Simulation summary

formula  case  functional  remark  molecular adsorption energy (negative if bound) [eV]
dehydrated amorphous SiO₂ with 1.4 free OH groups per nm² and strained, exposed Si atoms  MoOCl4 adsorbed, slab cell with a surface area of 1.45 nm²  r2SCAN+rVV10  not checked against measurements; one patch of a glass that a learned potential made; the slab has a lower form  -0.87
a-Si₃N₄ with an areal density of 4.3 per nm² for NH₂ and 4.3 per nm² for NH  tricarbonyl(trimethylenemethane)ruthenium adsorbed on a full inhibitor layer of 1,2,4-triazole (bound by triazole + NH2* → C2H2N3* + NH3; 3.4 per nm²), less one molecule per cell,, slab cell with a surface area of 1.16 nm²  optB88-vdW//r2SCAN+rVV10  not checked against measurements; one patch of a glass that a learned potential made; the slab has a lower form  -0.96
clean Ru(0001) surface  tricarbonyl(trimethylenemethane)ruthenium adsorbed on a full inhibitor layer of thiophene (bound by thiophene → C4H4S*; 2.5 per nm²), slab cell with a surface area of 1.57 nm²  r2SCAN+rVV10  not checked against measurements  -0.86
clean W(110) surface  bis(ethylbenzene)molybdenum adsorbed on a full inhibitor layer of trimethoxy(propyl)silane (bound by Si(nPr)(OMe)3 → SiC5H13O2* + CH2O* + ½ H2; 2.0 per nm²), slab cell with a surface area of 1.48 nm²  optB88-vdW//r2SCAN+rVV10  not checked against measurements; the reference layer relaxed to a lower form  -1.08